Computed values

1T-HfSe2 in P-3m1, -2.4% strain along the [11-20] axis, no transverse cell relaxation by HSE06+D3(BJ) (remark: without LO-TO splitting) → highest-frequency Γ mode without LO–TO splitting 241 cm-1
BaNi2Cd in R-3m by PBEsol+DMFT → largest long-lived d-shell local moment in the paramagnetic state 0.091 Bohr magnetons, maximum instantaneous local moment of a d shell 0.907 Bohr magnetons, mass enhancement factor 1.387